First-principles data

Formula	Symmetry	Method	Enthalpy of formation [eV/atom]
In2Ir3S2	No. 166	DFT-r2SCAN	-0.40
IrScTe	No. 216	DFT-PBE	-0.89